DFT results

[rev-vdW-DF2] OH(ads) on Rh(111) with an initial EtCp coverage of 1.9 per nm², 1.57 nm² cell: shortest bond from adsorbate O to surface Rh = 2.13 Å, O-H bond length within the adsorbate = 0.98 Å